Calculated properties

ordered Hf0.6Zr0.4S1.6Te0.4 in P-3m1, neutral S on the Te site (STe), supercell of 45 atoms
functional: r²SCAN+D3(BJ)
electronic DOS in a window of about ±0.4 eV centered on the Fermi energy: 0.191 states/eV per atom

Sc2PtPd in Fm-3m, (110) surface, 13.8 Å film
functional: DFT-HSE06
remark: doubtful: it includes the strain energy of another functional's geometry
surface energy: 1.28 J/m²